Relaxed structures from a DFT study of SiHCl2 adsorbed on Si-terminated tetragonal WSi2(112) precovered with 6.4 Br per nm²

They can include metastable forms and reference structures, such as a clean host or a free molecule. Learned potentials proposed many of the starting structures, and made any amorphous part.

A slab (Br8Cl2HSi61W24), relaxed in rev-vdW-DF2 with the first 48 atoms held:
96
Lattice="12.8777 0 0 -3.2607 9.6582 0 0 0 25" pbc="T T F"
Si 3.079 3.092 6
Si 9.518 3.092 6
Si -0.154 6.311 6
Si 6.285 6.311 6
Si 3.051 9.531 6
Si 9.49 9.531 6
Si 5.51 2.3 6.67
Si 11.949 2.3 6.67
Si 2.276 5.519 6.67
Si 8.715 5.519 6.67
Si -0.957 8.739 6.67
Si 5.482 8.739 6.67
W 1.479 1.485 7.322
W 7.918 1.485 7.322
W 4.685 4.705 7.322
W 11.124 4.705 7.322
W 1.451 7.924 7.322
W 7.89 7.924 7.322
Si 3.887 0.671 7.973
Si 10.326 0.671 7.973
Si 0.654 3.89 7.973
Si 7.093 3.89 7.973
Si 3.86 7.109 7.973
Si 10.299 7.109 7.973
Si 3.085 3.098 8.643
Si 9.524 3.098 8.643
Si -0.148 6.317 8.643
Si 6.29 6.317 8.643
Si 3.057 9.537 8.643
Si 9.496 9.537 8.643
W 5.493 2.283 9.294
W 11.932 2.283 9.294
W 2.26 5.503 9.294
W 8.699 5.503 9.294
W -0.973 8.722 9.294
W 5.465 8.722 9.294
Si 1.462 1.468 9.946
Si 7.901 1.468 9.946
Si 4.668 4.688 9.946
Si 11.107 4.688 9.946
Si 1.435 7.907 9.946
Si 7.874 7.907 9.946
Si 3.893 0.676 10.616
Si 10.332 0.676 10.616
Si 0.66 3.896 10.616
Si 7.099 3.896 10.616
Si 3.866 7.115 10.616
Si 10.304 7.115 10.616
W -0.157 6.317 11.248
W 6.276 6.31 11.244
W 3.093 3.078 11.291
W 9.529 3.08 11.268
W 3.052 9.532 11.259
W 9.467 9.535 11.28
Si 11.94 2.291 11.882
Si 2.281 5.499 11.884
Si 8.674 5.525 11.922
Si -0.978 8.728 11.885
Si 5.393 8.779 11.892
Si 5.515 2.247 12.097
Si 7.949 1.517 12.621
Si 1.417 7.887 12.553
Si 4.729 4.714 12.668
Si 7.929 7.859 12.688
Si 1.478 1.462 12.768
Si 11.109 4.693 12.768
W 0.666 3.901 13.121
W 10.324 7.128 13.14
W 3.893 0.602 13.213
W 7.167 3.957 13.198
W 3.832 7.124 13.166
W 10.367 0.737 13.252
Si 9.551 3.073 13.845
Si 3.009 3.247 13.85
Si -0.207 6.273 13.842
Si 9.502 9.467 13.87
Si 5.973 8.184 14.127
Si 2.617 9.013 14.335
Si 5.98 5.877 14.447
Si -0.605 2.222 14.497
Si 9.04 5.384 14.545
Si 2.117 5.706 14.537
Si -0.95 8.757 14.532
Si 4.411 1.905 15.206
Br 6.596 2.752 15.52
Br 9.706 0.027 15.859
Br 2.835 9.055 16.626
Br 5.563 5.827 16.689
Br -0.528 2.182 16.755
Si 9.586 5.299 16.848
Br 1.853 5.491 16.771
Br -1.053 8.514 16.769
H -1.804 5.378 16.934
Br 3.623 2.16 17.268
Cl 9.015 3.558 17.821
Cl 8.812 6.9 17.897

A slab (Br8Cl2HSi61W24), relaxed in rev-vdW-DF2 with the first 48 atoms held:
96
Lattice="12.8777 0 0 -3.2607 9.6582 0 0 0 25" pbc="T T F"
Si 3.079 3.092 6
Si 9.518 3.092 6
Si -0.154 6.311 6
Si 6.285 6.311 6
Si 3.051 9.531 6
Si 9.49 9.531 6
Si 5.51 2.3 6.67
Si 11.949 2.3 6.67
Si 2.276 5.519 6.67
Si 8.715 5.519 6.67
Si -0.957 8.739 6.67
Si 5.482 8.739 6.67
W 1.479 1.485 7.322
W 7.918 1.485 7.322
W 4.685 4.705 7.322
W 11.124 4.705 7.322
W 1.451 7.924 7.322
W 7.89 7.924 7.322
Si 3.887 0.671 7.973
Si 10.326 0.671 7.973
Si 0.654 3.89 7.973
Si 7.093 3.89 7.973
Si 3.86 7.109 7.973
Si 10.299 7.109 7.973
Si 3.085 3.098 8.643
Si 9.524 3.098 8.643
Si -0.148 6.317 8.643
Si 6.29 6.317 8.643
Si 3.057 9.537 8.643
Si 9.496 9.537 8.643
W 5.493 2.283 9.294
W 11.932 2.283 9.294
W 2.26 5.503 9.294
W 8.699 5.503 9.294
W -0.973 8.722 9.294
W 5.465 8.722 9.294
Si 1.462 1.468 9.946
Si 7.901 1.468 9.946
Si 4.668 4.688 9.946
Si 11.107 4.688 9.946
Si 1.435 7.907 9.946
Si 7.874 7.907 9.946
Si 3.893 0.676 10.616
Si 10.332 0.676 10.616
Si 0.66 3.896 10.616
Si 7.099 3.896 10.616
Si 3.866 7.115 10.616
Si 10.304 7.115 10.616
W -0.157 6.317 11.248
W 6.276 6.31 11.244
W 3.093 3.078 11.291
W 9.529 3.081 11.269
W 3.051 9.531 11.258
W 9.467 9.535 11.281
Si 11.94 2.291 11.882
Si 2.281 5.498 11.884
Si 8.674 5.525 11.922
Si -0.978 8.728 11.884
Si 5.393 8.779 11.892
Si 5.515 2.247 12.097
Si 7.949 1.517 12.62
Si 1.417 7.888 12.552
Si 4.729 4.714 12.669
Si 7.929 7.859 12.688
Si 1.478 1.462 12.769
Si 11.11 4.693 12.769
W 0.666 3.901 13.122
W 10.324 7.128 13.14
W 3.893 0.602 13.213
W 7.167 3.957 13.198
W 3.832 7.124 13.166
W 10.367 0.737 13.252
Si 9.551 3.074 13.846
Si -0.208 6.274 13.842
Si 3.009 3.247 13.85
Si 9.502 9.468 13.871
Si 5.971 8.181 14.127
Si 2.615 9.012 14.336
Si 5.982 5.876 14.448
Si -0.609 2.225 14.497
Si 9.039 5.384 14.541
Si 2.117 5.705 14.537
Si -0.953 8.762 14.531
Si 4.413 1.905 15.205
Br 6.599 2.748 15.519
Br 9.704 0.025 15.858
Br 2.832 9.052 16.628
Br 5.56 5.822 16.691
Br -0.539 2.189 16.756
Si 9.569 5.317 16.848
Br 1.852 5.489 16.772
Br -1.053 8.519 16.768
H 11.057 5.385 16.939
Br 3.625 2.162 17.267
Cl 8.988 3.59 17.84
Cl 8.794 6.938 17.864

A slab (Br8Cl2HSi61W24), relaxed in rev-vdW-DF2 with the first 48 atoms held:
96
Lattice="12.8777 0 0 -3.2607 9.6582 0 0 0 25" pbc="T T F"
Si 3.079 3.092 6
Si 9.518 3.092 6
Si -0.154 6.311 6
Si 6.285 6.311 6
Si 3.051 9.531 6
Si 9.49 9.531 6
Si 5.51 2.3 6.67
Si 11.949 2.3 6.67
Si 2.276 5.519 6.67
Si 8.715 5.519 6.67
Si -0.957 8.739 6.67
Si 5.482 8.739 6.67
W 1.479 1.485 7.322
W 7.918 1.485 7.322
W 4.685 4.705 7.322
W 11.124 4.705 7.322
W 1.451 7.924 7.322
W 7.89 7.924 7.322
Si 3.887 0.671 7.973
Si 10.326 0.671 7.973
Si 0.654 3.89 7.973
Si 7.093 3.89 7.973
Si 3.86 7.109 7.973
Si 10.299 7.109 7.973
Si 3.085 3.098 8.643
Si 9.524 3.098 8.643
Si -0.148 6.317 8.643
Si 6.29 6.317 8.643
Si 3.057 9.537 8.643
Si 9.496 9.537 8.643
W 5.493 2.283 9.294
W 11.932 2.283 9.294
W 2.26 5.503 9.294
W 8.699 5.503 9.294
W -0.973 8.722 9.294
W 5.465 8.722 9.294
Si 1.462 1.468 9.946
Si 7.901 1.468 9.946
Si 4.668 4.688 9.946
Si 11.107 4.688 9.946
Si 1.435 7.907 9.946
Si 7.874 7.907 9.946
Si 3.893 0.676 10.616
Si 10.332 0.676 10.616
Si 0.66 3.896 10.616
Si 7.099 3.896 10.616
Si 3.866 7.115 10.616
Si 10.304 7.115 10.616
W 3.041 9.539 11.242
W 3.089 3.074 11.297
W 9.517 3.079 11.278
W -0.142 6.32 11.259
W 6.28 6.301 11.255
W 9.483 9.531 11.279
Si 5.444 2.344 11.904
Si 11.955 2.283 11.876
Si 2.281 5.517 11.889
Si 8.668 5.51 11.926
Si -0.946 8.728 11.878
Si 5.4 8.744 11.884
Si 8.081 1.423 12.597
Si 1.465 7.939 12.622
Si 4.726 4.718 12.742
Si 7.954 7.86 12.686
Si 1.485 1.445 12.755
Si 11.112 4.694 12.75
W 0.646 3.906 13.105
W 10.339 7.11 13.13
W 10.418 0.723 13.249
W 3.849 7.12 13.177
W 3.92 0.601 13.255
W 7.149 3.948 13.258
Si -0.156 6.244 13.845
Si 9.586 3.075 13.859
Si 2.964 3.378 13.858
Si 9.55 9.454 13.879
Si 6.25 1.5 13.979
Si 6.008 8.182 14.131
Si -0.596 2.211 14.493
Si 9.064 5.378 14.536
Si 5.989 5.906 14.48
Si -0.87 8.589 14.491
Si 2.182 5.661 14.556
Si 2.75 8.913 14.568
Br 3.441 1.917 15.613
Br 9.659 0.06 15.846
Br 6.821 2.871 15.798
Br 5.571 5.869 16.728
Br -0.97 8.568 16.749
Br -0.574 2.217 16.755
Br 1.92 5.343 16.787
Si 9.584 5.494 16.849
Br 2.688 8.976 16.836
H -1.807 5.6 16.888
Cl 8.781 7.224 17.644
Cl 9.084 3.935 18.117

A slab (Br8Cl2HSi61W24), relaxed in rev-vdW-DF2 with the first 48 atoms held:
96
Lattice="12.8777 0 0 -3.2607 9.6582 0 0 0 25" pbc="T T F"
Si 3.079 3.092 6
Si 9.518 3.092 6
Si -0.154 6.311 6
Si 6.285 6.311 6
Si 3.051 9.531 6
Si 9.49 9.531 6
Si 5.51 2.3 6.67
Si 11.949 2.3 6.67
Si 2.276 5.519 6.67
Si 8.715 5.519 6.67
Si -0.957 8.739 6.67
Si 5.482 8.739 6.67
W 1.479 1.485 7.322
W 7.918 1.485 7.322
W 4.685 4.705 7.322
W 11.124 4.705 7.322
W 1.451 7.924 7.322
W 7.89 7.924 7.322
Si 3.887 0.671 7.973
Si 10.326 0.671 7.973
Si 0.654 3.89 7.973
Si 7.093 3.89 7.973
Si 3.86 7.109 7.973
Si 10.299 7.109 7.973
Si 3.085 3.098 8.643
Si 9.524 3.098 8.643
Si -0.148 6.317 8.643
Si 6.29 6.317 8.643
Si 3.057 9.537 8.643
Si 9.496 9.537 8.643
W 5.493 2.283 9.294
W 11.932 2.283 9.294
W 2.26 5.503 9.294
W 8.699 5.503 9.294
W -0.973 8.722 9.294
W 5.465 8.722 9.294
Si 1.462 1.468 9.946
Si 7.901 1.468 9.946
Si 4.668 4.688 9.946
Si 11.107 4.688 9.946
Si 1.435 7.907 9.946
Si 7.874 7.907 9.946
Si 3.893 0.676 10.616
Si 10.332 0.676 10.616
Si 0.66 3.896 10.616
Si 7.099 3.896 10.616
Si 3.866 7.115 10.616
Si 10.304 7.115 10.616
W 3.101 3.092 11.294
W 9.516 3.078 11.294
W -0.138 6.311 11.26
W 6.269 6.326 11.257
W 3.067 9.523 11.309
W 9.479 9.535 11.279
Si 11.929 2.282 11.879
Si 2.277 5.517 11.88
Si 8.685 5.533 11.914
Si -0.941 8.727 11.863
Si 5.42 8.749 11.912
Si 5.5 2.295 12
Si 7.99 1.46 12.633
Si 8.013 7.86 12.615
Si 4.729 4.737 12.664
Si 11.091 4.69 12.731
Si 1.427 7.894 12.719
Si 1.432 1.444 12.787
W 3.851 0.629 13.147
W 0.62 3.896 13.106
W 10.358 7.12 13.138
W 10.389 0.725 13.243
W 7.154 3.942 13.171
W 3.861 7.059 13.278
Si 2.923 3.303 13.79
Si 6.15 0.059 13.894
Si 9.545 3.069 13.89
Si -0.189 6.235 13.853
Si 9.534 9.454 13.887
Si 6.185 7.97 14.044
Si -0.633 2.21 14.495
Si 9.048 5.365 14.528
Si 2.092 5.573 14.522
Si -0.839 8.643 14.472
Si 5.965 5.688 14.576
Si 6.736 2.194 14.779
Br 3.732 2.029 15.54
Br 3.337 8.24 15.696
Br 6.58 9.548 15.784
H -1.694 5.742 16.68
Br -0.67 8.618 16.736
Br -0.554 2.183 16.757
Br 1.907 5.299 16.77
Br 5.668 5.529 16.817
Si 9.701 5.598 16.787
Br 7.048 1.921 16.985
Cl 8.917 7.371 17.509
Cl 9.369 4.156 18.224

A slab (Br8Si60W24), relaxed in rev-vdW-DF2 with the first 48 atoms held:
92
Lattice="12.8777 0 0 -3.2607 9.6582 0 0 0 25" pbc="T T F"
Si 3.079 3.092 6
Si 9.518 3.092 6
Si -0.154 6.311 6
Si 6.285 6.311 6
Si 3.051 9.531 6
Si 9.49 9.531 6
Si 5.51 2.3 6.67
Si 11.949 2.3 6.67
Si 2.276 5.519 6.67
Si 8.715 5.519 6.67
Si -0.957 8.739 6.67
Si 5.482 8.739 6.67
W 1.479 1.485 7.322
W 7.918 1.485 7.322
W 4.685 4.705 7.322
W 11.124 4.705 7.322
W 1.451 7.924 7.322
W 7.89 7.924 7.322
Si 3.887 0.671 7.973
Si 10.326 0.671 7.973
Si 0.654 3.89 7.973
Si 7.093 3.89 7.973
Si 3.86 7.109 7.973
Si 10.299 7.109 7.973
Si 3.085 3.098 8.643
Si 9.524 3.098 8.643
Si -0.148 6.317 8.643
Si 6.29 6.317 8.643
Si 3.057 9.537 8.643
Si 9.496 9.537 8.643
W 5.493 2.283 9.294
W 11.932 2.283 9.294
W 2.26 5.503 9.294
W 8.699 5.503 9.294
W -0.973 8.722 9.294
W 5.465 8.722 9.294
Si 1.462 1.468 9.946
Si 7.901 1.468 9.946
Si 4.668 4.688 9.946
Si 11.107 4.688 9.946
Si 1.435 7.907 9.946
Si 7.874 7.907 9.946
Si 3.893 0.676 10.616
Si 10.332 0.676 10.616
Si 0.66 3.896 10.616
Si 7.099 3.896 10.616
Si 3.866 7.115 10.616
Si 10.304 7.115 10.616
W 3.097 3.09 11.288
W 9.517 3.076 11.301
W -0.154 6.312 11.274
W 6.268 6.326 11.256
W 3.065 9.524 11.323
W 9.486 9.526 11.284
Si 11.931 2.283 11.879
Si 2.283 5.515 11.877
Si 8.671 5.54 11.885
Si -0.941 8.729 11.861
Si 5.418 8.749 11.907
Si 5.492 2.294 12
Si 7.991 1.458 12.623
Si 8.013 7.872 12.606
Si 4.716 4.728 12.67
Si 11.116 4.678 12.712
Si 1.435 7.892 12.722
Si 1.441 1.452 12.784
W 0.632 3.896 13.112
W 3.847 0.625 13.162
W 10.389 0.721 13.237
W 7.15 3.949 13.16
W 10.359 7.135 13.185
W 3.866 7.059 13.278
Si 2.941 3.27 13.801
Si 6.146 0.097 13.915
Si 9.548 3.049 13.904
Si -0.164 6.233 13.863
Si 9.538 9.487 13.884
Si 6.19 7.977 14.034
Si 9.041 5.383 14.344
Si -0.625 2.21 14.495
Si 2.138 5.55 14.519
Si -0.81 8.622 14.491
Si 5.96 5.703 14.561
Si 6.819 2.218 14.797
Br 3.762 1.999 15.579
Br 3.353 8.264 15.697
Br 6.675 9.482 15.812
Br -0.632 2.271 16.76
Br 1.972 5.289 16.77
Br 5.773 5.597 16.825
Br -0.882 8.527 16.758
Br 7.341 2.061 16.984
